DFT results

When a hexagonal thulium(0001)/tetragonal zinc fluoride (100) stack is calculated with r²SCAN+rVV10, the shortest distance across is 2.14 Å and the interface dipole is -1.43 eV.
We ran HSE06 + SOC on the ZnxCd1−xTe (x = 0.125)/magnesium telluride interface on a (001) Zn0.25Cd0.75Te substrate and found that its electron barrier from the first layer into the second is 0.969 eV, its hole barrier from the first layer into the second is 0.746 eV, its calculated first layer's gap is 1.30 eV and its calculated second layer's gap is 3.02 eV.
When YOBr on SbI3 is calculated with r²SCAN+rVV10 with HSE06 band edges (remark: this method failed a lab check: barrier for holes), the hole barrier from the lower sheet into the upper is 1.59 eV.
We ran DFT (r2SCAN) on amorphous alumina covered by Ta3Pt (remark: a learned potential made the glass; this method failed a lab check: effective work function on HfO₂) and found that its effective work function is 3.99 eV.